Task: estimate the PBEsol ΔSCF on r2SCAN+rVV10 geometries result for a surface Rh atom (bonded to 9 Rh, and to Cl and W of the adsorbate; 0.1 Å above the adsorbate-free surface's top heavy atom; one of 2 alike) beside reacted WCl6 (split into Cl5W (on Rh) and Cl (on Rh)) on clean Rh(111) (surface coverage 1.01 nm⁻²) (remark: its lab check passed, but had no case like this; other products may be lower).
Answer: binding energy of the Rh 3d5/2 photoemission line (zero at the Fermi level, calibrated using one measured line) 307.08 eV and Rh 3d5/2 chemical shift referenced to the substrate's own Rh 3d5/2 line -0.14 eV